gaseous Ge(GeH3)Cl3, name: trichloro(germyl)germane / G0W0@ωB97X-D3(BJ)//ωB97X-D3(BJ) / binding energy of occupied level 7, counted from the highest, with levels of like energy grouped: 17.6 eV / binding energy of occupied level 8, counted from the highest, with levels of like energy grouped: 19.7 eV
hexagonal La2O3 (space group P-3m1), Ge on La's site, charge -2, spin 1/2, about C1 symmetry, nucleus: O with 1 Ge at 1.94 Å and 3 La at 2.37 to 2.55 Å, 1.94 Å from the atom with the most spin / PBEsol on HSE06 geometries (remark: this charge is never the stable one) / isotropic ¹⁷O HFCC: -3.30 MHz / electron–nuclear dipolar coupling constant T for ¹⁷O (A∥ = A_iso + 2T): -9.17 MHz / CQ(¹⁷O): -2.49 MHz / spin density integrated over the atom's Voronoi cell: 0.070 electrons
N₂H₄ on a-HfO₂ with 6.7 F per nm², adsorbed as the whole molecule, 0.84 per square nanometre / r2SCAN+rVV10 (remark: one small patch, and a learned potential made the glass; the surface is metastable, as it has a lower form; a bond of the surface opens) / slab deformation energy: 0.69 eV / E_def(adsorbate): 0.21 eV / adsorbate-slab interaction energy, excluding deformation energies: -2.78 eV / E_ads,nl (nonlocal dispersion part of the adsorption energy): -0.24 eV / adsorption-induced change in zero-point energy: 0.14 eV / maximum harmonic frequency of the adsorbate: 3526 1/cm
ordered Hf₀.₅Zr₀.₅O₂ (space group Pc), Al replacing Zr neighboring Y replacing Zr, polar orthorhombic phase, Hf and Zr in alternate (001) planes, charge -1, spin 1/2, about C1 symmetry, nucleus: O with 1 Al at 2.00 Å, 1 Zr at 2.06 Å and 1 Hf at 2.17 Å, 2.3 Å from the atom with the most spin / PBEsol on HSE06 geometries (remark: this charge is never the stable one) / isotropic ¹⁷O HFCC: -34.6 MHz / electron–nuclear dipolar coupling constant T for ¹⁷O (A∥ = A_iso + 2T): -43.4 MHz / CQ(¹⁷O): -3.62 MHz / spin density integrated over the atom's Voronoi cell: 0.278 electrons
single Sn atom on freestanding 1H-WSe₂ monolayer with two adjacent Se column vacancies (four Se atoms missing), transition state for permeation through the layer / r2SCAN+rVV10 / out-of-plane distance from the centre plane of the sheet: 1.21 angstrom / Sn Bader charge: 0.04 e / Hirshfeld spin moment of Sn: 0.00 Bohr magnetons / total magnetization: 0.0 Bohr magnetons / minimum Sn–W distance: 2.58 angstrom / deformation energy of the sheet: 3.00 eV
the aqueous cleavage of the Al-O bond of AlCl2(H2O)-OAl(OH)2(H2O) (a cluster model of Al2O3) by HCl, 3 further explicit waters, etchant at 1 mol/L, its parts already together, a path on which the metal first binds the new group / PBE0-D3(BJ)/SMD//B3LYP-D4 (remark: this method missed its lab check; includes the metal's uptake of water; the metal may hold too few waters; forms with a further bridge, which can be much lower, were left out) / free energy of the pre-reaction complex with respect to the isolated reactants at 25 °C: -39.8 kJ/mol / ΔG at 25 °C from the separated reactants to the first transition state (Al–Cl bond formation with hydrogen transfer): -7.9 kJ/mol / free energy at 25 °C of the intermediate with the bond unbroken and a new non-aqua ligand on the metal centre, relative to the isolated reactants: -15.1 kJ/mol / ΔG of TS2 vs. separated reactants (Al–O cleavage, 25 °C): 28.2 kJ/mol / product-complex free energy at 25 °C, referenced to the free reactants: 3.6 kJ/mol
amorphous 3:1:1 indium-gallium-zinc oxide, Zn atom (bonded to 6 O; 3.62 Å from the defect) at an O vacancy (charge 0; the missing O was bonded to 2 In and 2 Zn; nearest metals Zn at 1.4 Å, Zn at 1.5 Å, In at 2.4 Å, In at 2.6 Å and Zn at 3.6 Å) / r²SCAN (remark: not checked against measurements; a learned potential made the glass; with the core hole its sign may differ) / initial-state Zn 1s core-level binding energy shift relative to the Zn average in the defect-free film: -0.18 eV / Zn 1s binding energy shift in the initial-state approximation, relative to the same atom without the defect: -0.06 eV
amorphous SiO₂ surface bearing 4.1 OH groups per nm², reaction O-H* + O-TiBr3* → (O)2TiBr2* + HBr (later ligand exchange; following O-H* + TiBr4 → O-TiBr3* + HBr; the grafted Ti is bonded to one O and one OH of the surface), periodic surface cell, 1.45 nm² / ωB97M-V//r2SCAN+rVV10 (remark: not checked against measurements; one patch of a glass that a learned potential made) / E_rxn to fully separated products: 0.49 eV / ΔEr to the adsorbed product state, prior to desorption: 0.21 eV / ΔE_des of the gaseous product: 0.28 eV
adsorbate-free Rh(111), C atom (in C5H5; bonded to H and 2 C, and to Rh of the surface; one of 5 alike) of reacted RuCp2 (split into C5H5Ru (on Rh) and C5H5 (on Rh)), coverage 1.01 × 10¹⁴ cm⁻² / r2SCAN ΔSCF on r2SCAN+rVV10 geometries (remark: its lab check passed, but had no case like this; other products may be lower) / C 1s BE (vs. EF, one-point calibration to experiment): 284.18 eV
Si-H bond cleavage in Si(CH₃)₃-H, a cluster model of H-rich SiC or SiCO, by aqueous OH⁻, associative attack at 1 molar etchant, with 3 more water molecules included explicitly / PBE0-D3(BJ)/SMD//B3LYP-D4 (remark: this method missed its lab check; in ωB97M-V/SMD it lies below a neighboring minimum, so is no barrier from that side) / G(TS3, H transfer) − G(isolated reactants) at 25 °C: 30.6 kJ/mol
Zr at the Σ19(331)[1-10] STGB in fcc Cu, one solute per 1.11 nm² of boundary area / r²SCAN (remark: only its sign was checked against measurements) / Rice-Wang strengthening energy per solute atom (positive = strengthening, negative = embrittling), solute left at its as-cleaved site: 0.57 eV / change in work of separation per unit area (solute left in its as-cleaved position): 0.08 J/m²
first-order saddle point on the gas-phase protolysis pathway from Pt(CH₃)Cl(CO)₂ + HCl to PtCl₂(CO)₂ + CH₄, singlet-state reaction / ωB97X-D3(BJ) / magnitude of the imaginary wavenumber: 796 1/cm / r_Pt–H (extra reactant–reactant bond): 1.93 angstrom / Mayer bond order for the additional inter-reactant Pt-H bond: 0.15 / net Hirshfeld charge on the first reactant moiety: 0.39 e
α-Al2O3 (space group R-3c), interstitial Al, net spin 1 μB at charge +2 and 0 μB at charge +1 / DD-r2SCAN (remark: one charge is never the lowest (negative U)) / ΔQ (+2/+1): 1.88 amu^½ Å / largest shift in atomic position between the relaxed +2 and +1 charge states: 0.22 angstrom
amorphous Al₂SiO₅ network, reaction Al-O + H2 → Al-H + H-O of one molecule with one Al-O bond, attack at the Al of one AlO4 unit, 1.74 Å bond taken as typical, leaving O shared by 3 Al at 100° and 129° to this bond / r2SCAN+rVV10 (remark: this method missed its lab check on reaction energies; a learned potential made the glass; other bonds change too; the search is unsure in glasses with a metal; the attacked bond doesn't fully break) / energy change on reaction, starting from the free gas and the gas-free glass (negative when favoured): 2.22 eV
Hf at the Σ13 (431)[-111] symmetric tilt grain boundary in bcc Mo, one solute atom per 1.01 nm² / r²SCAN (remark: this method missed its lab check) / solute segregation energy to the lowest-energy site from a substitutional site in bulk Mo (negative if bound): -0.74 eV
Al(C₂H₅)₂(dmap)* → Al(C₂H₅)₂* + dmap* step on the Al-terminated (10-11) facet of Ni₂Al₃, dmap: 1-dimethylamino-2-propoxide / rev-vdW-DF2 (remark: this method missed its lab check) / transition-state energy relative to the adsorbed reactant: 0.52 eV / apparent activation energy relative to the gas-phase reactant: -1.44 eV